Crystal  Symmetry  System  Theory  Result
NaAlSi  No. 129  P = 6 GPa  DFT-PBEsol  dilatation ΔV/V -10.44 %
TaNbC  No. 156  -  SevenNet-l3i5 (machine-learned potential)  volume 14.2 Å³ per atom